formula  space group  method  remark  E_f [eV atom⁻¹]
MnCu3 intermetallic  Cmmm  PET-OMat-S (machine-learned potential)  not the ground state  0.12